crystal, space group, theory, mean atomic volume [A^3/atom]
AuCoS2 (gold cobalt sulfide), P2/c, PET-OMat-S (machine-learned potential), 17